Simulation summary

BaLa2Ag2Sn2 in R-3m
functional: r²SCAN
colour parameter L*: 80
a* value: -1
b* value: -1
colour coordinate C* (CIELAB): 1

tetragonal Y2Rh5Sb2 in #123, 121Sb Mössbauer spectrum
functional: r²SCAN
Sb IS vs. InSb: 2.19 mm/s
Sb quadrupole interaction eQV_zz: -8.33 mm/s
principal EFG component Vzz at the Sb site: 19.0 ×10²¹ V/m²
EFG asymmetry parameter η at the Sb site: 0.00

Ag3O2(SeO4) in Cmc21
functional: r²SCAN
partial DOS of Ag 4d states at EF per eV and Ag atom: 0.27
partial DOS of Se 4p states at EF per eV and Se atom: 0.007
partial DOS of O 2p states at EF per eV and O atom: 0.14

tetragonal YbFe4Ge2 in #136
functional: r²SCAN
average Yb Bader charge: 1.38 e
average Fe Bader charge: 0.07 e
average Ge Bader charge: -0.84 e

Na6MnBr8 in Fm-3m
functional: r²SCAN+U+rVV10 shifted to the HSE06 gap
absorption threshold for vertical transitions at α = 10 μm⁻¹: 5.78 eV
direct-transition absorption coefficient α(589 nm): 0.00 per μm
η_max of an ideal 0.5 μm thick solar cell (direct transitions only): 0.0 %

ScMgB4 in Immm
functional: r²SCAN
number of electrons in occupied 3d states per Sc atom: 1.8
mean energy of the filled scandium 3d states measured from the Fermi level: -3.21 eV
number of electrons in occupied 2p states per B atom: 2.7
mean energy of the filled boron 2p states measured from the Fermi level: -3.92 eV

CsCl-type ZrPt
functional: r²SCAN
E_form: -1.0 eV atom⁻¹
lab value: ZrPt (Cmcm): formation enthalpy = -190 kJ/mol

BiIn3Te2 in I4/mmm
functional: r²SCAN+rVV10
imaginary part of the interband dielectric function at 3 eV: 14
imaginary part of the interband dielectric function at 5 eV: 5.0